First-principles data

Compound	Space group	Method	Result
YBi3Te6	P21/m	r2SCAN+rVV10	electron effective mass me* at 12° to [10−1] 0.33 m0; electron effective mass me* at 13° to [101] 1.1 m0; effective electron mass in the b direction 1.8 m0
Tl₂AgIn₃F₁₂	R-3m, rhombohedral	r2SCAN	effective mass of electrons in the (001) plane 2.4 m0; effective electron mass in the c direction 1.3 m0
K₂Pa₂O₅F₂	I4/mmm, tetragonal	r2SCAN	effective mass of electrons in the (001) plane 8.8 m0
AuGa₂Cl₈	C2/m, monoclinic	r2SCAN+rVV10	electron effective mass me* at 13° to [101] 28 m0